Calculated properties

C₁₉H₁₁NO₃ (P-1, no. 2)
functional: r2SCAN+rVV10
number of 2p electrons per carbon atom in filled states: 2.7
occupied C 2p band center relative to the valence band maximum: -5.16 eV
number of 1s electrons per hydrogen atom in filled states: 0.7
occupied H 1s band center relative to the valence band maximum: -6.05 eV
number of 2p electrons per oxygen atom in filled states: 4.6
occupied O 2p band center relative to the valence band maximum: -4.20 eV